DFT results

| Crystal | Space group | Case | Theory | Remark | Result |
|---|---|---|---|---|---|
| a free-standing (101) film of 6 cation layers cut from tetragonal (P42/nmc) ZrO2 | - | indexed on a 3.6 × 3.6 × 5.2 Å cell, bare, doped with 1 Y for Zr and 1 interstitial H per 45 Å² cell, dopants in the second cation layer | one-shot HSE06 on r2SCAN+rVV10 orbitals and geometries | not checked against measurements; the k-mesh can miss a band edge | ionisation potential of the dopant-side surface 7.77 eV; ionization energy (IE) on the side opposite the dopants 7.46 eV; E_EA at the dopant-side face 2.71 eV; E_vac − E_CBM at the far surface 2.40 eV; calculated bandgap energy (counting any surface states) 5.1 eV |
| amorphous In-Ga-Zn oxide (In:Ga:Zn = 5:1:3) | - | Ga atom (bonded to 4 O at 1.82 to 1.89 Å), defect-free, quenched sample 6 | HSE06 on r2SCAN geometries | such values missed their lab check; a learned potential made the glass | ⁷¹Ga quadrupolar coupling constant C_Q 21.8 MHz |
| H at a subsurface interstitial site of Pt(111) | - | 2.1 H atoms/nm², most stable site 2.15 to 4.3 Å deep | r2SCAN+rVV10 on rescaled rev-vdW-DF2 geometries | - | dissolution energy of hydrogen (reference: 0.5 H2 gas, negative means exothermic) 0.60 eV |
| rutile SnO2 | P42/mnm | Y on Sn's site, net spin 2 μB at charge +1 and 1 μB at charge 0 | HISS | such values missed their lab check | classical (Franck-Condon) emission energy for radiative electron capture at charge +1 1.62 eV; vertical excitation energy from the VBM to the defect level, initial charge state +1 2.43 eV |
| product complex of the gas-phase ligand exchange ZnCl2 + Al(N(CH3)2)3 → Zn(N(CH3)2)Cl + Al(N(CH3)2)2Cl | - | singlet | ωB97X-D3(BJ) | - | Zn–Cl separation for the bond that undergoes scission in the reaction 4.49 Å; Mayer bond order of the reaction's scissile Zn–Cl bond 0.00; Al–N separation for the bond that undergoes scission in the reaction 1.93 Å; Mayer bond order of the reaction's scissile Al–N bond 0.63; separation of the zinc and nitrogen atoms between which the reaction forms a bond 2.02 Å; Mayer bond order of the Zn–N bond formed in the reaction 0.57 |
| amorphous phase of Al3V | - | melt-quenched, begun with parallel moments | r2SCAN on PBEsol geometries | some moments ended antiparallel, which may not be the lowest order; this functional tends to overestimate metals' moments; a learned potential made the glass | average atomic moment magnitude 0.17 μB; maximum absolute atomic magnetic moment 1.72 μB |
| wurtzite GaN | P63mc | interstitial Mo, charge +2, spin 1, about Cs symmetry, nucleus: Ga with 4 N at 1.94 to 1.96 Å, 3.68 Å from the atom with the most spin, mean of 2 alike | HSE06 | the isotropic part lacks core polarization | gallium-69 hyperfine parameter along the principal axis of weakest coupling 27.0 MHz; intermediate-magnitude principal value of the ⁶⁹Ga hyperfine tensor 27.4 MHz; ⁶⁹Ga A-tensor eigenvalue of largest magnitude 32.4 MHz |
| rock-salt lead monoselenide | No. 225 | W in an interstitial position, in the growth that favours it most, with chemical potentials relative to the elements of 0 eV for W | r2SCAN+rVV10 with HSE06 band edges | a lower state may be missing; not checked against measurements | defect formation energy of the +6 charge state for E_F at the valence band edge 2.31 eV; defect formation energy of the +5 charge state for E_F at the valence band edge 2.26 eV; defect formation energy of the +4 charge state for E_F at the valence band edge 2.26 eV; defect formation energy of the +3 charge state for E_F at the valence band edge 2.81 eV; defect formation enthalpy with the Fermi energy at midgap 3.70 eV |
| β-Si3N4(0001) surface terminated with 6.0 NH2 and 6.0 NH per nm² | - | gain peak (mostly the antisymmetric C-H stretch of CH3 bonded to O) in the infrared difference spectrum (after less before, reacting groups only, field normal to the surface, 20 cm-1 line width) of the step N-H* + SiPh(OMe)3 → N-SiPh(OMe)2* + MeOH, 1.5 nm² cell | r2SCAN+rVV10 | not checked against measurements; the product may have lower forms | gain in integrated IR intensity per cell, taken as that of one line of matching height 14 km/mol |
| monolayer GaSe-type AlSe on a polar monolayer of CuInP2Se6 | - | √3×√3 on 1×1 cells, rotated by 30°, the polar layer strained to fit, the polar layer's dipole towards GaSe-type AlSe, which lies on its side with the Cu | rev-vdW-DF2 | not checked against measurements | ΔV (vacuum above minus vacuum below) 0.318 V |
| amorphous Ga-Zn oxide (Ga:Zn = 1:5) | - | Zn atom (bonded to 4 O; 3.72 Å from the defect) at an O vacancy (charge 0; the missing O was bonded to 1 Ga and 2 Zn; nearest metals Zn at 1.6 Å, Zn at 1.6 Å, Ga at 2.4 Å, Zn at 2.7 Å and Zn at 2.8 Å) | LAK on r2SCAN geometries | such values missed their lab check; a learned potential made the glass | electric quadrupole interaction constant C_Q(⁶⁷Zn) 27.4 MHz |
| 2×1-reconstructed Si(100) slab with both atoms of every dimer singly Cl-terminated | - | Cl atom (in Cl2Si; bonded to Si; one of 2 alike) of reacted SiCl2 (turned into Cl3Si (with Cl from the slab, on Si)), coverage 0.85 per nm² | r2SCAN+rVV10 | other products may be lower | d_Cl-Si 2.03 Å; vertical distance above the highest heavy atom of the adsorbate-free surface 1.5 Å |
| polar orthorhombic (Pca21) HfO2 with uncompensated vacancies on 3.12% of the O sites | - | (001) film at +2% biaxial strain, Hf32O62 cell, uniform polarization reversal with oxygen crossing the cation planes, through Pbcm | r2SCAN | the same calculation in r2SCAN+rVV10 missed its lab check; real films switch at far lower fields | E_c (intrinsic, max. path slope, forward) 16.3 MV/cm; intrinsic switching field from the maximum slope of the energy path, backward 16.3 MV/cm |
| α-quartz silicon(IV) oxide | - | substitutional C impurity at the O site adjacent to a substitutional Mg impurity at the Si site, in its lowest form at each charge | r2SCAN | depends on the cell's size; the supercell may bias an open shell's anisotropy; not checked against measurements | dE_f/dε_∥ ((001) biaxial strain, tension positive, charge state +1, E_F = E_VBM) 75 meV/%; minimum ∂E_form/∂ε over orientations, uniaxial tension along [100] with lateral relaxation, charge state +1, Fermi level at E_v -21 meV/%; max. dE_f/dε over orientations (uniaxial stress ∥ [100], tensile ε > 0, q = +1, E_F = E_VBM) 127 meV/% |
| BN (boron nitride) | No. 216 | struck B lattice atom, bonded to 4 N, 184-atom cell at 0 K, kicked about 3° off [111], 3° from pointing at a bonded neighbour, on a line that passes 0.1 Å from the N atom 1.6 Å ahead, one trajectory after a recoil of 39.1 eV | PBEsol on r2SCAN geometries | not checked against measurements | maximum potential energy along the trajectory relative to the perfect crystal 28.21 eV |
| hydroxyl-covered monoclinic HfO2(-111) with OH densities of 2.3 nm⁻² (terminal) and 2.3 nm⁻² (bridging) | - | N atom (in C7H11NZr; bonded to 2 C and Zr, and to Hf of the surface) of the adsorbed product of the step O-H* + O-Zr(C5H5)(NMe2)2* → (O)2Zr(C5H5)(NMe2)* + HNMe2 (earlier: ZrCp(NMe2)3 binds at O-H and loses NMe2 as HNMe2), coverage 0.76 per nm² | r2SCAN ΔSCF on r2SCAN+rVV10 geometries | its lab check passed, but had no case like this; the product may have lower forms | N 1s binding energy (referenced to the vacuum level of the adsorbate-free surface, calibrated to one measured line) 403.01 eV |